Computed values

We ran HSE06 on polar orthorhombic (space group No. 29) HfO₂ co-substituted with Al (6.25% of cation sites) and Sc (6.25% of cation sites) plus compensating O-site vacancies (3.12% of O sites) (zero external stress, random alloy modelled by one Hf₂₈Al₂Sc₂O₆₂ SQS) (remark: the polar phase is strongly distorted; the cell is held, and may deform if free) and found that its εr^S (static, mean) is 34.7, its εaa(0) at fixed strain, a being the long axis is 20.4, its clamped static relative permittivity along b is 24.2 and its low-frequency dielectric constant along [001], the polar axis, at constant strain is 59.5. We ran RPBE//PBE0-D3(BJ) on the gas-phase reaction CH3N(CH3)CHCH2 → CH3N(CH2)CHCH2 + H (remark: not checked against measurements) and found that its ΔH_rxn at 298 K is 346.3 kJ/mol. We ran optB88-vdW//r²SCAN+rVV10 on the reaction O-H* + MoO2Cl2 → O-MoO2Cl* + HCl at a full inhibitor layer of acetic acid (bound by AcOH + OH* → C2H3O2* + H2O; 0.7 per nm²) on methylated a-SiO₂ (SiOCH model) with 2.8 Si-CH₃ and 1.4 OH per nm² (1.45 nm² surface unit cell) (remark: not checked against measurements; one patch of a glass that a learned potential made; the slab may have a lower form) and found that its transition-state energy referenced to the reactants at infinite separation is 0.52 eV, its activation energy Ea referenced to the adsorbed state is 1.14 eV, its ΔE_rxn (separated reactants → adsorbed products) is -0.08 eV and its overall reaction energy, separated reactants to separated products is 0.23 eV. When aqueous [AsO(OH)3] (tetrahedral, singlet) is calculated with ωB97M-V/SMD//B3LYP-D4 with no outer waters, the IAO charge on As is 2.20 e, the IAO group charge averaged over the hydroxide ligands is -0.39 e, the O(oxo) IAO charge is -1.03 e and the partial charge on the most positive H atom from intrinsic atomic orbital analysis is 0.436 e. We ran B3LYP-D4/C-PCM on the intermediate in the aqueous cleavage of the Si-O bond of Si(CH3)(OH)2-OSiH3 (a cluster model of a low-k organosilicate) by F⁻ (3 further explicit waters, etchant at 1 mol/L, associative path; at this point: adduct) and found that its distance between the central Si and the leaving O is 1.766 Å, its silicon–fluorine distance in the new bond is 1.796 Å and its angle of the new bond relative to the bond to the leaving group is 173 °. We ran r²SCAN + spin-orbit coupling on Ca3Ag8 in Im-3m (r2SCAN structure) and found that its ρ₀λ figure of merit in the constant-mean-free-path approximation is 20.8 ×10⁻¹⁶ Ω m². We ran HSE06 on C on Zn's site in wurtzite ZnO in P63mc (charge +2, C relaxed off the site) (remark: rough, as an atom is too loosely held to be harmonic) and found that its smallest eigenvalue of the on-site force-constant matrix of C is 23.1 eV/Å², its C self-force constant in the principal direction of intermediate stiffness is 65.4 eV/Å² and its C self-force constant along the stiffest principal axis is 65.8 eV/Å². When thermal ALD of RuAl on Al-terminated RuAl(100) from Ru(chd)(CO)3, then Al(N(CH3)2)3, then H2 (doses: 10 Pa for 2 s then 100 Pa for 10 s then 100 Pa for 10 s, with 5 s purges, chd: 1,3-cyclohexadiene) is calculated with a mean-field microkinetic model on RPBE//rev-vdW-DF2 (worse than guessing on published processes) (remark: this model missed its lab check; growth from the precursor alone may be false; the model has no sink for the precursor's carbon, so any that stays limits growth; the cycles deposit an excess of the co-reactant's metal; the co-reactant alone keeps depositing its own metal), the net Al deposition per ALD cycle at 300 °C is 11 atoms/nm², the net Ru deposition per ALD cycle at 300 °C is 0.00 atoms/nm², the net Al deposition per ALD cycle at 400 °C is 39 atoms/nm² and the net Ru deposition per ALD cycle at 400 °C is 0.00 atoms/nm².